Calculated properties

## PSG with a 1:8 P:Si atomic ratio (modeled as Si32P4O74), reaction P-O + NH3 → P-NH2 + H-O of one molecule with one P-O bond, averaged over 3 representative bonds
r²SCAN+rVV10 results
remark: barely checked against measurements; the glass is a bond-switching model; probably about 0.2 eV too low, to judge by coupled cluster on molecules; at some sites a higher saddle may lie on the way; at some sites the H passes by way of another atom
transition-state energy (relative to the free gas and the empty glass): 1.45 eV